| formula | space group | theory | formation energy [eV per atom] |
|---|---|---|---|
| copper magnesium oxide Cu2MgO4 | P2/c | r²SCAN+U | -1.20 |
| BeWO4 (beryllium tungstate) | I41/a | r²SCAN+U | -2.32 |
| YHfZr4GeNbO16 | P-42m | DFT (r2SCAN) | -3.42 |
| Ti6Sb2O | P-3m1 | DFT (r2SCAN) | -0.99 |